{"formula": "amorphous InZnO_x (In/Zn = 1/1)", "case": "nearest metal to an H on metal at interstitial H (charge -1)", "xc": "HSE06 ΔSCF on r2SCAN geometries", "remark": "not checked against measurements; a learned potential made the glass; some sites may ionize in a larger cell; some sites include a lasting rearrangement of the glass; most sites probably have a lower form", "1-standard-deviation spread of the Zn 2p XPS chemical shift over the 18 sites at which that atom is zinc [eV]": 0.27}
{"formula": "amorphous In-Ga-Zn-O (In:Ga:Zn = 1:1:2)", "case": "nearest metal to an H on metal at an O vacancy holding one H (charge -1; with two electrons trapped on metals)", "xc": "r2SCAN ΔSCF", "remark": "not checked against measurements; a learned potential made the glass; some sites may ionize in a larger cell; some sites include a lasting rearrangement of the glass; most sites are probably less stable than at charge +1", "1-standard-deviation spread of the Zn 2p XPS chemical shift over the 18 sites at which that atom is zinc [eV]": 0.32}
{"formula": "amorphous InGaZnO4 of low density (5.24 g/cm³)", "case": "metal with a share of the trapped electrons at interstitial H (charge -1; with two electrons trapped on metals)", "xc": "LAK ΔSCF on r2SCAN geometries", "remark": "not checked against measurements; a learned potential made the glass; some sites may ionize in a larger cell; most sites include a lasting rearrangement of the glass; most sites are probably less stable than at charge +1", "1-standard-deviation spread of the Zn 2p XPS chemical shift over the 5 sites at which that atom is zinc [eV]": 0.33}
{"formula": "amorphous In-Ga-Zn-O (In:Ga:Zn = 5:1:3)", "case": "nearest metal to an H on metal at an O vacancy holding one H (charge +1)", "xc": "r2SCAN ΔSCF", "remark": "not checked against measurements; a learned potential made the glass; some sites include a lasting rearrangement of the glass", "1-standard-deviation spread of the Zn 2p XPS chemical shift over the 6 sites at which that atom is zinc [eV]": 0.19}